Calculated properties

We ran r2SCAN meta-GGA on the (112̄0) facet of NiCuSb₂ (nickel copper antimonide) (space group P3̄m1) (thickness t = 8.1 Å) and found that its computed energy gap is 0.00 eV.

We ran DFT (PBE) on a (010) surface slab of intermetallic TaMo (roughly 9 Å in thickness, corresponding to a {110} face of the cubic parent) and found that its density of electronic states g(E) within roughly 0.2 eV on either side of the Fermi level is 0.827 states/eV per atom.

We ran DFT (PBE) on In₂Ga₂AsP₃ (space group Pm) and found that its average distance from P to its 4 nearest neighbors is 2.489 Å and its average distance from As to its 4 nearest neighbors is 2.568 Å.

We ran DFT (PBE) on PtPd₂NiSi₄ (platinum palladium nickel silicide) (space group Pm) and found that its density of electronic states g(E) within roughly 0.4 eV on either side of the Fermi level is 0.289 states/eV per atom.